Simulation summary

single Zr atom on free-standing monolayer 1H-WS2 with a V_WS6 vacancy complex (one W and its six S neighbours missing), transition state for permeation through the layer by r2SCAN+rVV10 => out-of-plane distance from the center plane of the sheet 0.00 Å, Bader charge on the Zr atom 1.31 e, m_Hirshfeld(Zr) 0.30 μ_B, N↑ − N↓ 2 μ_B, nearest-neighbour Zr–W distance 3.03 Å, E_def(sheet) 0.35 eV
β-Si3N4(0001) with 6.0 NH2 and 6.0 NH per nm², band of the bend of NH bonded to two B and Si (the higher in wavenumber of 2 such; one mode per cell) at the reacting site after the step N-H* + B2H6 → N-B2H5* + H2, 1.5 nm² cell by rev-vdW-DF2 (remark: not checked against measurements; the product may have lower forms) => IR intensity per cell from the dynamic dipole normal to the surface 34 km/mol
clean Mo(110), band of the scissor of CH2 bonded to two Mo and O (one mode per cell) at the reacting site after the step OMe* → H2C=O* + H* (earlier: OMe is adsorbed alone), lateral cell size 1.1 nm² by rev-vdW-DF2 (remark: not checked against measurements; the product may have lower forms) => IR intensity per cell from the dynamic dipole normal to the surface 2.8 km/mol
w-AlN, defect pair of magnesium at the aluminum position and boron at the aluminum position, charge -1, atom: N with 1 B at 1.59 Å, 2 Al at 1.89 to 1.90 Å and 1 Mg at 2.07 Å, 1.6 Å from the defect by r2SCAN ΔSCF (remark: such values missed their lab check) => change in nitrogen 1s binding energy from its perfect-crystal value -0.79 eV, initial-state contribution to the N 1s core-level shift relative to the perfect crystal -0.72 eV, screening contribution to the N 1s binding-energy shift with respect to the pristine crystal -0.07 eV
PtSSe (Se/Pt/S, bottom to top) atop monolayer PtSe2, AbC BaC stacking, site order bottom to top, uppercase = anion, coherently strained layers by HSE06 on r2SCAN+rVV10 geometries (remark: not checked against measurements) => E_VBM relative to the top-surface vacuum level, at k = Γ + 0.24(K − Γ) -6.506 eV, VBM weight on layer 1 from the bottom 53 %, VBM weight on layer 2 from the bottom 47 %, CBM energy vs. the upper vacuum level (at 0.50 of Γ→M) -5.057 eV, CBM weight on layer 1 from the bottom 61 %, CBM weight on layer 2 from the bottom 39 %
Al(CH3)2 adsorbed on Al-terminated Al3Ti(110) precovered with 10.0 Cl per nm², 1.4 nm² cell by rev-vdW-DF2 (remark: the surface itself rearranges; the layer rearranges into a lower form than its reference; an adsorbed state may be short-lived; may include a further rebuilding of the surface) => Bader net charge Q_ads 0.86 e, adsorption-induced work function change 0.05 eV, maximum harmonic vibrational wavenumber of the adsorbate 3012 cm-1
the gas-phase ligand exchange GeH2Cl2 + BH3 → GeH3Cl + BH2Cl by ωB97M-V//ωB97X-D3(BJ) (remark: not checked against measurements) => molar reaction enthalpy ΔrH at T = 298 K -29.5 kJ/mol, molar Gibbs energy change on reaction at 100 °C and a pressure of 1 bar -33.1 kJ/mol, molar Gibbs energy change on reaction at 200 °C and a pressure of 1 bar -33.9 kJ/mol, molar Gibbs energy change on reaction at 300 °C and a pressure of 1 bar -34.7 kJ/mol, molar Gibbs energy change on reaction at 400 °C and a pressure of 1 bar -35.4 kJ/mol
GaMe3 adsorbed on bare IrO2(110), coverage 0.83 per nm², intact by rev-vdW-DF2 (remark: distant slab atoms move, so it may depend on the cell's size; the thin slab distorts; at best metastable, as a reacted form is lower in r2SCAN+rVV10) => shortest H(adsorbate)-Ir(surface) bond length 1.97 Å
Ge(111) whose top-layer Ge atoms each carry one Br, etch step (*Ge)3GeBr + H2O(g) + H2O(g) → (*Ge)3Ge(OH) + HBr(g) + H2O(g) (H2O replacing Br, with a second H2O as the proton's relay), lateral cell area of 1.25 nm² by ωB97M-V//r2SCAN+rVV10 (remark: r2SCAN+rVV10 missed its lab check on barriers; a higher saddle may lie on the way) => activation energy from the adsorbed state 1.43 eV, relative energy of the transition state, with the separated reactants as zero 0.94 eV, reverse reaction barrier with the products still adsorbed 0.87 eV
monoclinic ZrO2 in P2_1/c, manganese at the zirconium position, overall spin moment 3 μB when the defect charge is 0, 4 μB when it is -1 by DD-r2SCAN (remark: the host also self-traps holes; such barriers missed their lab check, and real ones can be far lower) => Marcus barrier for valence-band hole capture by the -1 charge state 0.13 eV
α-Al2O3 in R-3c, La on Al's site next to a vacancy of O, in its lowest form at each charge by r2SCAN meta-GGA (remark: the supercell may bias an open shell's anisotropy; not checked against measurements) => dE_f/dε_∥ ((001) biaxial strain, tension positive, charge state +1, EF = E_VBM) -367 meV/%, lowest slope of formation energy vs. tensile strain among defect orientations, uniaxial stress along [100], charge +1, Fermi level at the valence band maximum -157 meV/%, formation energy change per unit tensile strain under [100] uniaxial stress, highest value over orientations, q = +1, EF at the valence band maximum -90 meV/%
amorphous InGaZnO_x (In/Ga/Zn molar ratio 1/3/6), O atom (bonded to 2 Ga and 2 Zn; 3.35 Å from the defect) at interstitial H (charge +1; as a hydroxyl; nearest metals Zn at 2.4 Å, Zn at 2.4 Å, Zn at 2.6 Å, Ga at 2.8 Å and Zn at 2.8 Å) by HSE06 on r2SCAN geometries (remark: such values missed their lab check; a learned potential made the glass; includes a lasting rearrangement of the glass) => ¹⁷O quadrupole coupling C_Q (eQV_zz/h) 2.80 MHz
SiC in F-43m, O_C at the C core of the 90° Shockley partial dislocation, Burgers vector 1/6⟨112⟩, line along ⟨110⟩, glide plane (111), core structure: glide set, with the double-period reconstruction, one defect per 12.3 Å of line by HSE06 on r2SCAN geometries (remark: not checked against measurements) => equilibrium charge state q at the dislocation core for EF = E_VBM + Eg/2 0.00 e, most stable charge state in the bulk with the Fermi level at mid-gap 2 e, bulk defect level (+2/+1) above Ev 1.88 eV, bulk defect level (+1/0) above Ev 2.18 eV
gaseous IrCp(NH3), name: ammine(cyclopentadienyl)iridium by binary-encounter-Bethe (BEB) theory on G0W0 levels//ωB97X-D3(BJ) (remark: not checked against measurements) => total electron-impact ionization cross section at 50 eV 26.5 Å², total electron-impact ionization cross section at 70 eV 27.1 Å², total electron-impact ionization cross section at 100 eV 25.8 Å², total electron-impact ionization cross section at 200 eV 20.0 Å², total electron-impact ionization cross section at 500 eV 11.6 Å², total electron-impact ionization cross section at 1000 eV 6.96 Å²
α-quartz SiO2 in P3_221, defect pair of the lithium interstitial and tin at the silicon position, charge 0, spin 1/2, about C1 symmetry, nucleus: O with 1 Si at 1.60 Å, 1 Li at 1.86 Å and 1 Sn at 2.07 Å, 2.07 Å from the atom with the most spin by HSE06 hybrid DFT => isotropic hyperfine parameter a for ¹⁷O -10.9 MHz, ¹⁷O anisotropic HFCC A_aniso (A∥ = A_iso + 2A_aniso) -1.35 MHz, nuclear quadrupole coupling constant of ¹⁷O -4.71 MHz, electric field gradient asymmetry parameter 0.33, Voronoi spin population of the atom 0.006 electrons, site-projected net spin of s character (PAW sphere) 0.001 electrons
reactant-side complex (gas-phase ligand exchange, PtHCl(CO)2 + BH3 → PtH2(CO)2 + BH2Cl), in the singlet electronic state by ωB97M-V//ωB97X-D3(BJ) (remark: not checked against measurements) => ΔH(298 K) relative to separated reactants -49.6 kJ/mol
amorphous In-Ga-Zn oxide (In:Ga:Zn = 2:1:3), In atom (bonded to 6 O; 2.74 Å from the defect) at interstitial H (charge +1; as a hydroxyl; nearest metals Zn at 2.4 Å, Zn at 2.5 Å, In at 2.5 Å, Ga at 2.7 Å and In at 2.7 Å) by HSE06 on r2SCAN geometries (remark: such values missed their lab check, which had only other elements; a learned potential made the glass; includes a lasting rearrangement of the glass) => ¹¹⁵In quadrupolar coupling constant C_Q 225 MHz
monoclinic Ga2O3, defect pair of the lithium interstitial and lithium at the gallium position, charge 0, spin 1/2, on the Ga site with 4 O at a mean 1.84 Å, about C1 symmetry, nucleus: Ga with 4 O at 1.81 to 1.88 Å, 1.88 Å from the atom with the most spin by HSE06 hybrid DFT (remark: a lower, rearranged state exists; the isotropic part lacks core polarization) => isotropic hyperfine parameter a(⁶⁹Ga) -79.4 MHz, anisotropic part (A∥ − a_iso)/2 of the ⁶⁹Ga hyperfine interaction 1.37 MHz
the aqueous cleavage of the Si-O bond of Si(OH)F2-OH by F⁻, 3 further explicit waters, etchant at 1 mol/L, associative path by LC-ωPBE-D3(BJ)/SMD//B3LYP-D4 (remark: this method missed its lab check) => activation free energy at 25 °C (largest rise from the reactants or any earlier minimum) 78.7 kJ/mol, log10 of the pseudo-first-order Eyring rate constant per bond in s⁻¹ at 25 °C and 1 mol/L etchant -1.0
amorphous SiO2 film with W(110) top and bottom electrodes and 1.8 × 10¹⁴ cm⁻² of extra oxygen, W atom (bonded to 1 O at 2.05 Å and 10 W at 2.70 to 3.21 Å; bonded to the added O; 4.4 Å into the electrode from the electrode's other outer plane) at interstitial O (3.6 Å into the electrode from the electrode's outer plane) in a stack by LAK ΔSCF on r2SCAN geometries (remark: atoms' shifts narrowly missed their lab check; one small model of the interface; the stack has a lower, rebuilt form) => W 4f BE shift vs. the same atom without the defect 0.27 eV
wurtzite GaN, defect pair of iron at the gallium position and cadmium at the gallium position, charge -1, spin 5/2, about Cs symmetry, nucleus: Ga with 4 N at 1.90 to 1.96 Å, 3.2 Å from the atom with the most spin, mean of 2 alike by HSE06 hybrid DFT => ⁶⁹Ga quadrupole coupling constant -10.8 MHz, electric field gradient asymmetry parameter 0.38, Voronoi spin population of the atom 0.014 electrons, site-projected net spin of s character (PAW sphere) 0.003 electrons, Np↑ − Np↓ in the atom's PAW sphere 0.008 electrons, atomic d spin population ρd (PAW sphere) 0.005 electrons
MFM capacitor at V = 0 (film: Pca21 Hf0.5Zr0.5O2 (001), both electrodes: TiN (111) with N termination), 8 cation planes thick, ordered alloy, rock-salt TiN strained to fit the film, abrupt single-domain model, polarization counted from cubic fluorite, with 1 O removed for each outermost cation at its top interface, at the top electrode by r2SCAN+rVV10 (remark: this method missed its lab check; an electrode reconstructed; includes any change in the interface's bonding) => electron barrier change ΔΦn upon polarization switching (away from the electrode minus toward it) 1.69 eV, effective screening length λ_eff 0.123 Å
a-In-Zn-O (cation ratio In:Zn = 1:1), Zn atom (bonded to 4 O at 1.91 to 2.25 Å), quenched, defect-free, sample ID 5 by r2SCAN meta-GGA (remark: such values missed their lab check; a learned potential made the glass) => C_Q(⁶⁷Zn) 36.7 MHz, quadrupolar asymmetry parameter ηQ 0.49
hydroxylated monoclinic HfO2(001), with 7.6 bridging OH per nm², reaction O-Zr(C5H5)(NMe2)2* + H2O → O-Zr(C5H5)(NMe2)(OH)* + HNMe2 (co-reactant's ligand exchange; following O-H* + ZrCp(NMe2)3 → O-Zr(C5H5)(NMe2)2* + HNMe2; the grafted Zr is bonded to two O and one OH of the surface), 1.06 nm² cell by transition-state theory on RPBE//r2SCAN+rVV10 (remark: r2SCAN+rVV10 missed its lab check on barriers; a higher saddle may lie on the way; the barrier may be largely the molecule's release from another site) => log10 of the number of barrier crossings per second per free site from the gas at 1 Torr and 100 °C -7.7, log10 of the number of barrier crossings per second per free site from the gas at 1 Torr and 200 °C -5.7, log10 of the number of barrier crossings per second per free site from the gas at 1 Torr and 300 °C -4.3, log10 of the number of barrier crossings per second per free site from the gas at 1 Torr and 400 °C -3.3
second intermediate in the aqueous cleavage of the Ge-O bond of Ge(OH)3-OSiH3 (a cluster model of SiGe's oxide) by OH⁻, 4 further explicit waters, etchant at 1 mol/L, associative path; at this point: adduct by B3LYP-D4/C-PCM => distance between the central Ge and the leaving O 1.913 Å
cubic Sc2O3 in Ia-3, bismuth at the scandium position, Wyckoff 8a site with 6 O neighbours, mean distance 2.12 Å, chemical potentials set to the elemental phases by rev-vdW-DF2 with HSE06 band edges (remark: not checked against measurements) => formation energy for EF in the middle of the band gap 7.00 eV, preferred defect charge q with the electron chemical potential at mid-gap 0.00 e
hydrogenated amorphous silicon (a-Si:H) containing 10% hydrogen (H12Si108 supercell), one Xe atom, at one cell's bottleneck, in a ring of 16 Si atoms, centred 1.33 Å from the nearest atom of the undisturbed glass, closest contact Xe to H 2.43 Å by r2SCAN+rVV10 (remark: a learned potential made the glass) => jump length across the barrier 5.8 Å, net displacement of the most displaced host atom in the barrier-crossing event 0.5 Å, migration energy Em for that individual jump from its shallower side, computed with coarser settings 2.12 eV, ETS − E(deeper site) for that single hop at coarser settings 2.60 eV
H interstitial in amorphous In-Ga-Zn-O (In:Ga:Zn = 3:2:1), sample #1 (174 atoms), Fermi level at the CBM, relative to ½H2 by HSE06 (relaxed in HSE06) (remark: a learned potential made the glass; the activation energy is too high, to judge by measurements) => combined formation (lowest) and long-range migration energy, E_f + Eb, in the +1 charge state 0.15 eV
O_i point defect near the interface of a-SiO2 on a-InGaZnO4, 4.7 Å into the amorphous InGaZnO4 from interface 1, bonded to 1 In + 1 O + 1 Zn at charge +2, bonded to 1 Ga + 1 In + 1 Zn at charge -2, Fermi level at the VBM of amorphous InGaZnO4, against O2 molecules by HSE06 hybrid DFT (remark: one site in one model; not converged with the cell's size; not checked against measurements) => E_f (q = +2) -1.27 eV, E_f (q = -1) 3.63 eV, E_f (q = -2) 4.95 eV
GeS2 with an amorphous structure, reaction S-S + CH3OH → S-OCH3 + H-S of one molecule with one S-S bond, at one 2.06 Å bond picked as typical, with the attacked S bonded to 1 S and 1 Ge, and the leaving S to 2 S at an angle of 107° to the bond by transition-state theory on r2SCAN+rVV10 (remark: not checked against measurements; a learned potential made the glass; no tunnelling or back reaction) => pre-exponential factor including the ZPE term at 25 °C (log10 of the value in s⁻¹) 14.0, log10(k/s⁻¹) at 400 °C, with the molecule already next to the bond -13.4, log10 per-bond rate (s⁻¹, equilibrated with 1 bar of gas, 400 °C) -17.5, pre-exponential factor including the ZPE term at 400 °C (log10 of the value in s⁻¹) 12.6, log10(k/s⁻¹) at 900 °C, with the molecule already next to the bond -2.7, log10 per-bond rate (s⁻¹, equilibrated with 1 bar of gas, 900 °C) -8.1
InAl7N8 in Cm, platinum interstitial, ordered phase of the alloy by r2SCAN with HSE06 band edges (remark: a further charge may be stable; a lower state may be missing) => highest thermodynamically stable charge state 4 e, lowest thermodynamically stable charge state 0.00 e
rock-salt phase of AlN containing 8.33 at.% Si (cation basis) and 8.33 at.% C (anion basis), zero external stress, random alloy modelled by one Al44Si4C4N44 SQS by r2SCAN+rVV10 (remark: this method missed its lab check) => E − Ewz 399.4 meV per formula unit